r²SCAN gives LiBaSr3B3N6 (R-3m) (remark: doubtful: the cell and its end members may not have kept one structure) an energy of mixing from LiSr4B3N6 and LiBa4B3N6 in the Im-3m structure of -2.206 meV/atom.
r²SCAN predicts that LiBa2Sr2B3N6 (Fmmm) (remark: doubtful: the cell and its end members may not have kept one structure) has an energy of mixing from LiSr4B3N6 and LiBa4B3N6 in the Im-3m structure of -1.122 meV/atom.
DFT-LDA gives LiBa3SrB3N6 (R-3m) (remark: doubtful: it includes the strain energy of another functional's geometry) an energy of mixing from LiSr4B3N6 and LiBa4B3N6 in the Im-3m structure of -1.256 meV/atom.